Simulation summary

crystal  space group  system  functional  result
AlInAsSb (11$\bar{2}$0) surface  R3m  6.5-Å-thick slab  PW91  electron affinity 4.57 eV
ZnCdO2  P-4m2  -  revPBE  volume 14.8 Å³/atom